Calculated properties

r2SCAN predicts that an iron dopant on a silicon site in zinc blende GeSi (ordered model, charge -2, 4 unpaired electrons) has a Fe–Ge distance to the 4 nearest Ge neighbors of 2.37 Å and a Fe–Ge stretching force constant for the 4 nearest Ge neighbors of 7.3 eV/Å².